Calculated properties

compound, symmetry, system, functional, remark, result
YB₆, Pm3̄m, "Ta replacing Y (Ta_Y), 1 in 4", DFT-PBEsol, -, lattice constant a 4.075 Å; mean distance between the dopant and its 24 nearest neighbours 3.041 Å; relative change in volume per atom -0.025 %
Zr5Ir3, P63/mcm, "Rh substituting for Ir, 1 in 12", DFT-r2SCAN, -, lattice constant a 8.043 Å; lattice constant c 5.515 Å; mean distance between the dopant and its 11 nearest neighbours 2.936 Å; relative change in volume per atom -0.021 %
InGa₂Al₃P₆, C2, -, DFT-HSE06, -, lattice constant a 12.36 Å; b-axis length 5.545 Å; lattice constant c 7.834 Å; calculated density 3.393 g cm⁻³; average nearest-neighbor distance 2.380 Å; conventional unit cell angle β 108.2 deg
BaRuIrAs2, I-4m2, -, DFT-r2SCAN, -, lattice constant a 4.118 Å; lattice constant c 12.73 Å; calculated density 8.931 g cm⁻³; average nearest-neighbor distance 2.641 Å; mean separation ⟨d⟩ between ruthenium and its 4 closest neighbors 2.434 Å
Ga₃PAs₂, C222₁, -, DFT-HSE06, -, lattice constant a 5.610 Å; b-axis length 16.82 Å; lattice constant c 5.608 Å; calculated density 4.896 g cm⁻³; average nearest-neighbor distance 2.404 Å; separation of the closest pair of atoms 2.379 Å
NbMnAs, P-62m, -, DFT-PBEsol, not the ground state, lattice constant a 6.437 Å; lattice constant c 3.524 Å; calculated density 8.776 g cm⁻³; average nearest-neighbor distance 2.485 Å; separation of the closest pair of atoms 2.398 Å
Ga₄Al₃As₇, Imm2, -, DFT-PBEsol, -, lattice constant a 4.009 Å; b-axis length 4.010 Å; lattice constant c 39.61 Å
Sr₂Pt₄Ga₃Si, C222, "Zn replacing Ga (Zn_Ga) (4-fold site), 1 in 9", DFT-r2SCAN, doubtful: a reported test of magnetic order or of stability may not show what is said of it, lattice constant a 5.928 Å; b-axis length 6.608 Å
Sr₅Ca₂, C2/c, -, DFT-r2SCAN, -, lattice constant a 18.76 Å; b-axis length 7.221 Å; lattice constant c 10.93 Å; calculated density 2.326 g cm⁻³; average nearest-neighbor distance 4.121 Å; conventional unit cell angle β 92.65 deg
ordered HfSe₀.₅Te₁.₅, P3̄m1, "Sb replacing Se (Sb_Se), 1 in 6", r²SCAN+D3(BJ), -, lattice constant a 7.807 Å; lattice constant c 6.747 Å; mean distance between the dopant and its 3 nearest neighbours 2.866 Å; relative change in volume per atom 0.574 %
Ru2Co3, C2/m, -, DFT-r2SCAN, -, lattice constant a 8.616 Å; b-axis length 2.633 Å; lattice constant c 6.332 Å; calculated density 10.21 g cm⁻³; average nearest-neighbor distance 2.554 Å; conventional unit cell angle β 120.9 deg
AgCuAl₂S₄, I4̄2m, -, DFT-r2SCAN, -, lattice constant a 5.307 Å; lattice constant c 11.19 Å; calculated density 3.726 g cm⁻³; average nearest-neighbor distance 2.312 Å; separation of the closest pair of atoms 2.279 Å
Sn₂GeS₂Se₄, C2/m, -, r²SCAN+D3(BJ), -, lattice constant a 13.76 Å; b-axis length 3.697 Å; lattice constant c 8.824 Å
Ba₂LaTaO₆, R3̄, "Pd replacing Ta (Pd_Ta), 1 in 4", DFT-r2SCAN, -, lattice constant a 6.125 Å; lattice constant c 14.81 Å; mean distance between the dopant and its 6 nearest neighbours 1.986 Å; relative change in volume per atom -0.962 %
Hf4Al3, P6/mmm, "Y substituting for Hf (14-fold site), under +3% of biaxial strain in the (0001) plane, 25% Y", DFT-PBEsol, -, lattice constant a 5.466 Å; lattice constant c 5.401 Å; mean distance between the dopant and its 2 nearest neighbours 2.701 Å; relative change in volume per atom 2.296 %
ordered Ba₀.₅Sr₀.₂₅Ca₀.₂₅, F4̄3m, -, DFT-r2SCAN, -, lattice constant a 9.651 Å; calculated density 2.973 g cm⁻³; average nearest-neighbor distance 4.179 Å; separation of the closest pair of atoms 4.179 Å
In₄BiTe₃, I4/mmm, -, DFT-r2SCAN, -, lattice constant a 6.254 Å; lattice constant c 12.39 Å
In₃Ga₃Se₅Te, P3m1, -, r²SCAN+D3(BJ), -, lattice constant a 3.941 Å; lattice constant c 24.94 Å
Sc₅Sb₄Bi, Immm, "Sn replacing Sb (Sn_Sb) (site 2 of 2), 25% Sn", DFT-r2SCAN, -, lattice constant a 4.150 Å; b-axis length 5.918 Å; lattice constant c 21.03 Å; mean distance between the dopant and its 6 nearest neighbours 2.957 Å; relative change in volume per atom 0.154 %
cubic perovskite SrFeO₃, -, "vanadium replacing Fe, 1 in 7", DFT-r2SCAN, -, lattice constant a 3.836 Å; mean distance between the dopant and its 6 nearest neighbours 1.875 Å; relative change in volume per atom 0.715 %
LaAlGeO5, C2/c, "N substituting for O (3-fold site), 1 in 20", DFT-r2SCAN, -, lattice constant a 6.685 Å; b-axis length 8.948 Å; lattice constant c 6.951 Å; mean distance between the dopant and its 2 nearest neighbours 1.883 Å; relative change in volume per atom 1.072 %
TiSn₄S₇Se₃, P3m1, "P replacing Se (P_Se) (site 1 of 3), 16.7% P", r²SCAN+D3(BJ), -, lattice constant a 3.663 Å; lattice constant c 29.58 Å; mean distance between the dopant and its 3 nearest neighbours 2.513 Å; relative change in volume per atom -1.137 %
Pd5Ag7Sn3Sb, Pm, "Zn substituting for Ag (site 6 of 7), 1 in 14", DFT-r2SCAN, -, lattice constant a 5.875 Å; b-axis length 4.683 Å; lattice constant c 10.21 Å; mean distance between the dopant and its 12 nearest neighbours 2.878 Å; relative change in volume per atom -0.279 %
Hf₂TiSiC₄, P3m1, "vanadium replacing Ti, 1 in 4", DFT-r2SCAN, -, lattice constant a 3.394 Å; lattice constant c 10.97 Å; mean distance between the dopant and its 4 nearest neighbours 1.937 Å; relative change in volume per atom -0.993 %